First-principles data

When an Au<sub>Pd</sub> center in CoPdZn<sub>6</sub> [P4/mmm] (1 in 4) is calculated with PBEsol+DMFT, the largest screened d-shell local moment in the paramagnetic phase is 0.315 Bohr magnetons and the highest instantaneous on-site magnetic moment of the d electrons is 1.310 Bohr magnetons.